| Crystal | Space group | Functional | Remark | Energy of mixing from AuPO4 and AuAsO4 in the C2/c structure [meV/atom] |
|---|---|---|---|---|
| monoclinic Au2AsPO8 | No. 5 | PBEsol+D3(BJ) | doubtful: it includes the strain energy of another functional's geometry | 3.624 |